Computed values

Zr$_{4}$Ag(101) surface (I4/m), 7.1 Å film by BEEF-vdW → workfunction 3.53 eV
Pd$_{6}$Ag$_{2}$B(111) surface (Fm$\bar{3}$m), 13.9 Å film by r²SCAN → theoretical electronic band gap 0.00 eV
Hf$_{4}$S$_{5}$SeTe$_{2}$ (Pm), two-dimensional structure, 2 layers by SCAN+rVV10 → theoretical electronic band gap 0.15 eV
Ca$_{2}$LaYGa$_{4}$SiGe$_{3}$ (Cm) by GGA-PBEsol → DOS within ~0.4 eV of E$_{F}$ 0.359 states/eV per atom, energy of mixing ΔE$_{mix}$ (reference states: Ca$_{2}$LaYGa$_{4}$Si$_{4}$ and Ca$_{2}$LaYGa$_{4}$Ge$_{4}$, both in space group C2/m) 1.830 meV/atom
Mg2Zn2Al (P4/mbm), (100) surface, 9.9 Å film by LDA → DOS within ~0.2 eV of E$_{F}$ 0.425 states/eV per atom
VBr$_{2}$I (Cmcm) by PBEsol+DMFT → largest lasting magnetic moment of any d shell in the paramagnetic regime 2.034 Bohr magnetons, maximum equal-time d-shell moment 2.377 Bohr magnetons
Hg$_{3}$SeTe$_{2}$(100) surface (I$\bar{4}$m2), 4.5 Å film by PBEsol+D3 (remark: doubtful: it includes the strain energy of another functional's geometry) → E$_{surf}$ 0.28 J/m²
Mn2CoAl (F-43m) by GGA-PBEsol (remark: doubtful) → maximum spin magnetic moment on a single atom 2.405 Bohr magnetons
CuInSn(100) surface (P4/nmm), 11.2 Å film by HSE (remark: doubtful: it includes the strain energy of another functional's geometry) → E$_{surf}$ 0.62 J/m²
Ba$_{3}$Cu$_{2}$Si$_{4}$ (C2/m) by GGA-PBEsol → theoretical electronic band gap 0.00 eV
AuAg$_{7}$ (Fm$\bar{3}$m), O$_{i}^{×}$, 32-atom cell by HSEsol (remark: doubtful) → DOS within ~0.4 eV of E$_{F}$ 0.240 states/eV per atom
La2Rh (R-3m), (11-20) surface, 6.4 Å film by r²SCAN → workfunction 2.79 eV
TiTaC(11$\bar{2}$0) surface (P3m1), 6.1 Å film by optB88-vdW → DOS within ~0.2 eV of E$_{F}$ 0.809 states/eV per atom
In$_{4}$GaNAs$_{4}$ (I$\bar{4}$), In$_{As}^{×}$, 30-atom cell by B3LYP → theoretical electronic gap between occupied and empty levels 0.083 eV
Y$_{6}$Ag$_{4}$AlGa (C2/m) by GGA-PBEsol → polycrystalline longitudinal elastic wave velocity v$_{l}$ 4.215 km/s, S-wave velocity of the polycrystalline material 2.162 km/s, elastic Debye temperature θ$_{D}$ 253.9 K
Pt$_{6}$Cu$_{8}$SnPb (P$\bar{1}$) by GGA-PBEsol → DOS within ~0.4 eV of E$_{F}$ 0.354 states/eV per atom, energy of mixing ΔE$_{mix}$ (reference states: Pt$_{3}$Cu$_{4}$Sn and Pt$_{3}$Cu$_{4}$Pb, both in space group C2/m) 1.063 meV/atom
TaPtAl(110) surface (F$\bar{4}$3m), 14.9 Å film by HSE03 → theoretical electronic band gap 0.00 eV
Ta$_{2}$Co$_{2}$Al (P4/mbm) by OFR2 → DOS within ~0.2 eV of E$_{F}$ 0.606 states/eV per atom
Sc$_{2}$AsSe(11$\bar{2}$0) surface (R$\bar{3}$m), 7.6 Å film by HISS → theoretical electronic band gap 0.00 eV
SrRhGa(101) surface (P4/nmm), 3.7 Å film by r²SCAN → E$_{surf}$ 0.96 J/m²
Mn$_{3}$Fe$_{4}$ (R3), Pt$_{Fe}$ (site 2 of 2), 1 in 20 by r²SCAN (remark: doubtful: two programs disagree under PBEsol) → substitution energy E$_{sub}$ -6.18 eV
LaRhGa (P6$_{3}$/mmc), Va$_{La}^{×}$, 24-atom cell, from the pure elements by AM05 (remark: doubtful: it includes the strain energy of another functional's geometry) → formation energy E$_{f}$ 3.90 eV
Sn$_{4}$Si$_{4}$CGe$_{7}$ (P1), Sb$_{Si}$ (site 4 of 4), 1 in 8 by HSE → substitution energy E$_{sub}$ 0.73 eV
VFe$_{2}$Zn$_{3}$ (P4/mmm) by HISS (remark: doubtful: the cell isn't fully relaxed) → volume per atom 14.1 A^3/atom